DFT results

When cubic BaTiO3 (space group Pm-3m) is calculated with r2SCAN meta-GGA (remark: doubtful: it includes the strain energy of another functional's geometry), the relative energy vs. the P4mm polymorph is 6.47 meV/atom.